Simulation summary

According to rev-vdW-DF2, the band of the Si-H stretch of SiH bonded to three Si (mixed with the Ge-H stretch of GeH3 bonded to Si; 2 modes per cell) at the reacting site before the step GeH3* → GeH* + H2(g) (at two bonded surface atoms (Si-GeH3 and Si-H)) on otherwise H-covered Si(110) (1.3 nm² cell) has an average length of the stretching bonds of 1.505 Å. At the HSE06 (relaxed in HSE06) level, interstitial molecular O₂ in low-density amorphous InGaZnO₄ (ρ = 5.53 g/cm³) (at a site beside a void where it rests at charge 0 as a triplet O2 molecule, with O bonded to no metal, and O bonded to no metal) (remark: a learned potential made the glass; not checked against measurements, and a related check on crystals missed; one site in one model; includes a lasting rearrangement of the glass) shows an effective correlation energy U_eff of 0.74 eV. At the transition-state theory on ωB97M-V//r2SCAN+rVV10 level, the reaction O-H* + Ru(dmpd)2 → O-Ru(dmpd)* + Hdmpd (Ru(dmpd)2 = bis(2,4-dimethylpentadienyl)ruthenium) on methylated amorphous SiO2 (a model of SiOCH), with 2.8 Si-CH3 and 1.4 OH per nm² (1.45 nm² cell, gas at 10 Pa) (remark: r2SCAN+rVV10 missed its lab check on sticking probabilities; one patch of a glass that a learned potential made; the saddle may be that of another motion; the slab may have a lower form) shows a log10(r_net / s⁻¹) per site at 150 °C, competing reactions neglected of -6.3, a log10(r_net / s⁻¹) per site at 250 °C, competing reactions neglected of -5.2, a log10(r_net / s⁻¹) per site at 350 °C, competing reactions neglected of -4.5 and a log10(r_net / s⁻¹) per site at 450 °C, competing reactions neglected of -3.9. At the HSE06 at r2SCAN's lattice level, an In–C defect pair (In_Hf–C_O) in baddeleyite-type hafnium oxide (charge +3, at a 3-fold site of O, C1 symmetry, local vibrational mode: the highest of 3) (remark: its lab check passed, but had no case like this; the structure may be metastable in r2SCAN) shows a harmonic frequency ω of 1091 cm-1. At the r2SCAN+rVV10 with HSE06 band edges + a hydrogenic model with r2SCAN's band mass level, an interstitial Ta atom in ordered InAs₀.₂₅P₀.₇₅ [P4̄3m] (an ordered alloy) (remark: a lower state may be missing; spin-orbit coupling matters here, and is left out; less sure for a partly filled d or f shell) shows a trap level E_t − E_v (+/0) of 1.14 eV and a trap depth E_c − E_t (+/0) of 0.01 eV. According to PBE0-D3(BJ)//ωB97X-D3(BJ), the gas-phase dissociative electron attachment e⁻ + Ru(OMe)3 → Ru(OMe)2⁻ + OCH3 (remark: not checked against measurements) has a 0 K thermochemical limit for the reaction of 1.33 eV. At the B2GP-PLYP-D3(BJ)//ωB97X-D3(BJ) level, the formation of the CH₃CCH₂⁺/F⁻ ion pair in electron collisions with free CH₃CF=CH₂ molecules (parent molecule: 2-fluoropropene) (remark: not checked against measurements) shows a 0 K thermochemical limit for the reaction of 9.37 eV. At the LAK on r2SCAN geometries level, interstitial H (charge 0; as H on metal; nearest metals Zn at 1.7 Å, Zn at 1.7 Å, Zn at 3.3 Å, Ga at 3.4 Å and In at 3.5 Å) in amorphous In-Ga-Zn-O (In:Ga:Zn = 1:1:4) (remark: not checked against measurements; a learned potential made the glass; the structure isn't a minimum in HSE06; this form is never the stable one in HSE06) shows a square root of the second central moment of the full EPR spectrum due to In, Ga and H hyperfine interactions of 11.4 mT, an overall ESR hyperfine broadening from In, Ga and H nuclei (standard deviation σ, single dominant nucleus excluded) of 8.7 mT and a spin participation ratio (as a fraction of a cell of about 160 atoms) of 0.084. According to r2SCAN, an O atom (bonded to 2 In and 2 Zn at 1.94 to 2.31 Å) in amorphous In-Ga-Zn-O (In:Ga:Zn = 2:1:2) (defect-free, quenched sample 1) (remark: such values missed their lab check; a learned potential made the glass) has an oxygen-17 quadrupolar coupling C_Q of -1.96 MHz and an electric-field-gradient (EFG) asymmetry η of 0.80. At the r2SCAN+rVV10 level, tricarbonyl(trimethylenemethane)ruthenium adsorbed on a full inhibitor layer of dichlorodimethylsilane (bound by SiMe2Cl2 + H* → SiC2H6Cl* + HCl; 2.6 per nm²), less one molecule per cell, on amorphous Si3N4 with 4.3 NH2 and 4.3 NH per nm² (1.16 nm² cell) (remark: one patch of a glass that a learned potential made; the slab has a lower form) shows a d_min(H_molecule–Cl_inhibitor) of 2.69 Å, a precursor Ru height above the top non-hydrogen atom of the undisturbed layer of 1.3 Å and a net Bader charge of the adsorbed molecule of -0.03 e. According to a collision-limit estimate on ωB97M(2)//PBE0-D3(BJ) with Lindemann falloff, the gas-phase reaction W((CH3)3CN)2(N(CH3)2)2 → W((CH3)3CN)(N(CH3)2)2 + (CH3)3CN (remark: not checked against measurements; a species has a lower, rearranged form; the products need a change of spin) has a log k upper limit (base 10, k in s⁻¹) at 300 °C and 100 Pa N₂ of -27.7. At the PBEsol level, rutile TiO2 ((111) film strained 50% of the way to the lattice of IrO2, space group C2/m, the ideal rutile cell's axes a ≤ b) (remark: the same calculation in r2SCAN+rVV10 missed its lab check; r2SCAN+rVV10 missed a lab check of how strain shifts anatase's soft mode; undoped rutile TiO2 comes out much too soft) shows a soft TO mode frequency for E ∥ a of 88 cm-1, a soft phonon frequency for polarization along b of 88 cm-1, an ω_soft (E ∥ c) of 57 cm-1, a soft-mode fraction of the ionic dielectric tensor component ε_ion,aa of 0.27, a Δε_soft/ε_ion along b of 0.27 and a c-axis soft-mode contribution normalized to the c-axis ionic dielectric constant of 0.66. At the r2SCAN+rVV10 level, an M-phase (P21/c) Hf₀.₅Zr₀.₅O₂ (010) film with 6 layers of metal ions and vacuum on both sides (Hf and Zr in alternate planes, with 1 × (O replaced by 2 Cl) on each face per 27 Å² cell) (remark: not checked against measurements) shows a relative change in interlayer spacing from the bulk value for cation layers 1 and 2 (layer 1 at the face with the higher vacuum level) of 0.5 %, a relative change in interlayer spacing from the bulk value for cation layers 2 and 3 (layer 1 at the face with the higher vacuum level) of 0.0 %, a relative change in interlayer spacing from the bulk value for cation layers 3 and 4 (layer 1 at the face with the higher vacuum level) of 0.2 %, a relative change in interlayer spacing from the bulk value for cation layers 4 and 5 (layer 1 at the face with the higher vacuum level) of -0.1 % and a relative change in interlayer spacing from the bulk value for cation layers 5 and 6 (layer 1 at the face with the higher vacuum level) of 2.6 %. According to rev-vdW-DF2, SiClF3 adsorbed on Si-terminated C49-TiSi2(021) (axes a < c < b) has an adsorption-induced change in zero-point energy of 0.02 eV, a total net Bader charge summed over the adsorbate atoms of -0.05 e, a work function shift on adsorption at 1 adsorbate per 1.36 nm² of 0.02 eV and a highest-frequency harmonic mode of the adsorbate of 962 cm-1. At the RPBE level, a Ru self-interstitial in Ru (ruthenium) [P6₃/mmc] (Ru-Ru dumbbell on Ru's site, lowest such form found) (remark: not checked against measurements) shows a formation energy of 7.59 eV. At the r2SCAN ΔSCF on r2SCAN+rVV10 geometries level, a Si atom (in C3H9Si; bonded to 3 C, and to O of the surface) of reacted SiMe3Cl (split into C3H9Si (on O) and Cl (on Mo)) on (110) surface of molybdenum with a 2×1 superstructure of oxygen in threefold hollows at half-monolayer coverage (coverage 0.89 per nm²) (remark: its lab check passed, but had no case like this; other products may be lower) shows a Si 2p3/2 binding energy (referenced to the Fermi level, calibrated to one measured line) of 100.83 eV. According to r2SCAN ΔSCF on r2SCAN+rVV10 geometries, a surface Zr atom (bonded to 6 O, and to O of the adsorbate; 1.8 Å below the adsorbate-free surface's top heavy atom; one of 2 alike) beside reacted HCOOH (split into CHO2 (on Zr) and H (on O)) on hydroxylated m-ZrO₂(1̄11) at a bridging OH coverage of 4.5 nm⁻² (coverage 0.75 per nm²) (remark: its lab check passed, but had no case like this; its calibration, in a metal, may not carry over; other products may be lower; less sure for a transition metal in a compound) has a Zr 3d5/2 core ionization energy (relative to the vacuum level of the surface with no adsorbate, calibrated using one experimental peak) of 186.23 eV. According to r2SCAN-D4/SMD//B3LYP-D4 with no outer waters and a literature proton hydration energy, the addition of H₂O to [Si(C₂H₄NO₂)(OH)₄]⁻ with loss of H⁺ to form [Si(C₂H₄NO₂)(OH)₅]²⁻ in aqueous media (ligand, in any protonation state: glycinate) (remark: the same calculation in ωB97M-V/SMD missed its lab check; the method's mean absolute error on like measurements is 4.0 log units) has a pKa (25 °C) of 23.7. According to RPBE, a Cl dopant on an Al site in Al₃Hf [I4/mmm] (the 4d Al site, D022 structure) (remark: not checked against measurements) has a relative formation energy of Cl (most stable site = 0) under extreme Al-rich conditions, at which a native defect forms at no energy cost of 1.14 eV, a relative formation energy of Cl (most stable site = 0) under extreme Hf-rich conditions, at which a native defect forms at no energy cost of 0.49 eV and a defect formation energy relative to the lowest-energy Cl site, with chemical potentials halfway between their extremes of 0.49 eV. According to LDA, Sc-doped wurtzite AlN with Sc on 8.33% of cation sites ((0001) film at -2% biaxial strain, one quasi-random Al44Sc4N48 cell, uniform polarization reversal through the layered hexagonal structure) has a P_s = ΔP/2 along the c axis of 141.1 μC/cm². At the r2SCAN + SOC + Boltzmann transport with a constant mean free path level, antiperovskite AlCY₃ (r2SCAN structure) (remark: not checked against measurements; its Fermi surface is small, so slight doping could change this greatly) shows a relative resistivity change in a transverse magnetic field (orbital effect, averaged over three axes, B times mean free path of 100 T nm) of 6.7 %, a relative resistivity change in a transverse magnetic field (orbital effect, averaged over three axes, B times mean free path of 1000 T nm) of 200 %, an ordinary (orbital) longitudinal magnetoresistance averaged over three axes at a field–mean-free-path product of 100 T nm of 1.3 % and an ordinary (orbital) longitudinal magnetoresistance averaged over three axes at a field–mean-free-path product of 1000 T nm of 10 %. According to r2SCAN on HSE06 geometries, an interstitial Ni atom in wurtzite gallium nitride [P6₃mc] (charge +2, spin 1, about C3v symmetry, nucleus: Ga with 4 N at 1.84 to 2.06 Å and 1 Ni at 2.29 Å, 2.29 Å from the atom with the most spin, mean of 3 alike) has a ⁶⁹Ga quadrupolar coupling constant C_Q of -51.7 MHz and a Voronoi spin population of the atom of -0.005 electrons. According to detailed balance with unit sticking on rev-vdW-DF2, adsorbed CH₃Cl on Cu(111) (remark: this method missed its lab check on binding energies) has a log10 of the desorption rate constant in s⁻¹ at 200 °C of 11.7, a log10 of the desorption rate constant in s⁻¹ at 300 °C of 12.1 and a log10 of the desorption rate constant in s⁻¹ at 400 °C of 12.3. According to r2SCAN+rVV10//rev-vdW-DF2, cyclo[C(CHCH₂)CHCHCHCH](ads) + O(ads) → cyclo[C(CHCH)CHCHCHCH](ads) + OH(ads) on Rh(111) (remark: the same calculation in rev-vdW-DF2 missed its lab check; the slab's lower magnetic state isn't used) has an activation energy E_a (reference: reactants adsorbed separately) of 1.54 eV.